PBEsol on HSE06 geometries predicts that Mg on Al's site next to Mg on Al's site in α-Al2O3 (R-3c) (charge 0, spin 1, about Ci symmetry, nucleus: O with 4 Al at 1.85 to 2.00 Å, 2.62 Å from the atom with the most spin, mean of 2 alike) has an isotropic hyperfine parameter a for ¹⁷O of -0.09 MHz, an anisotropic part b of the ¹⁷O hyperfine interaction (A∥ = a_iso + 2b) of -2.68 MHz, an electric quadrupole interaction constant eQV_zz/h of O-17 of 1.95 MHz and a ∫(ρ↑ − ρ↓) dV over the atom's Voronoi cell of 0.032 electrons.
HSE06 hybrid DFT predicts that the F(i)-S(O) complex in monoclinic hafnium oxide (charge 0, spin 1/2, on the O site with 3 Hf at a mean 2.08 Å, about C1 symmetry, nucleus: O with 4 Hf at 2.16 to 2.31 Å, 2.94 Å from the atom with the most spin) (remark: this charge is never the stable one; the sign means little, as η is near 1) has an electric quadrupole interaction constant eQV_zz/h of O-17 of 0.70 MHz and a η_Q of 0.93.
r2SCAN with half a core hole gives an O atom (neighbours Ga at 1.83 Å (which has 4 O), Ga at 1.90 Å (3 O), Zn at 1.99 Å (4 O); 3.01 Å from the defect) at an O vacancy (charge 0; the missing O was bonded to 2 Ga and 1 Zn; nearest metals Ga at 1.6 Å, Ga at 1.8 Å, Zn at 2.5 Å, Ga at 3.0 Å and Ga at 3.3 Å) in amorphous GaZnO_x (Ga/Zn = 5/1) (remark: such values missed their lab check; a learned potential made the glass) an O K-edge XAS onset shift vs. the same atom in the defect-free structure of -0.68 eV and a change in oxygen K-edge X-ray absorption centroid energy from that of the same atom without the defect of -0.05 eV.
harmonic transition-state theory on optB88-vdW//rev-vdW-DF2 gives the reaction IrCl* → Ir* + Cl* on Al/Ir-terminated IrAl(110) precovered with 6.8 Al(CH3) per nm² (periodic surface cell of 1.02 square nanometres) (remark: the same calculation in rev-vdW-DF2 missed its lab check on clean surfaces' barriers; only an estimate, as no saddle converged) a 200 °C forward rate constant, log10(k/s⁻¹) of -7.3, a 300 °C forward rate constant, log10(k/s⁻¹) of -3.8 and a 400 °C forward rate constant, log10(k/s⁻¹) of -1.3.
transition-state theory on RPBE//r2SCAN+rVV10 predicts that the reaction SiH2Cl2(g) → SiH2Cl* + Cl* (dissociative adsorption) at two top atoms that face each other across a trough (bare Si and bare Si) on Si(110) with H termination away from the reaction site (1.25 nm² simulation cell) (remark: r2SCAN+rVV10 missed its lab check on barriers; a lower path may exist) has a log10 of the number of barrier crossings per second per free site from the gas at 1 Torr, 400 °C of -3.5, a log10 of the number of barrier crossings per second per free site from the gas at 1 Torr, 600 °C of -2.3, a log10 of the number of barrier crossings per second per free site from the gas at 1 Torr, 800 °C of -1.5 and a log10 of the number of barrier crossings per second per free site from the gas at 1 Torr, 1000 °C of -0.9.
RPBE ΔSCF on r2SCAN+rVV10 geometries gives a C atom (bonded to 2 H, N and C) of intact adsorbed HNEtMe on bare CoSi2(111), ending in a Si-Co-Si trilayer (coverage 0.91 per nm²) (remark: not checked against measurements) a core-level C 1s binding-energy shift (relative to C bonded to 2 H, N and C in gaseous HNEtMe, after adding the adsorbate-free surface's work function) of -0.14 eV.
HSE06 ΔSCF on r2SCAN+rVV10 geometries predicts that a C atom (in C6H15O6Si; bonded to 2 H, O and C; one of 2 alike) of the adsorbed product of the step O-Si(OEt)3* + O3 → O-Si(OEt)2(OCHMe-OOOH)* (earlier: Si(OEt)4 binds at O-H and loses OEt as EtOH) on α-cristobalite SiO2(101) with 4.9 Q³ silanols/nm² (adsorbed at a surface density of 0.61 × 10¹⁴ per cm²) (remark: not checked against measurements; the product may have lower forms) has a core-level C 1s binding-energy shift relative to C bonded to 2 H, O and C in gaseous Si(OEt)4 of 0.39 eV.
HSE06 hybrid DFT predicts that La on Hf's site next to a vacancy of O in HfSiO4 (I41/amd) (charge 0, spin 1/2, about Cs symmetry, nucleus: Si with 3 O at 1.61 to 1.62 Å, with the most spin) (remark: this charge is never the stable one; the isotropic part lacks core polarization) has an isotropic ²⁹Si hyperfine parameter A_iso of -543 MHz and an anisotropic ²⁹Si hyperfine constant b (A∥ = a + 2b) of -43.8 MHz.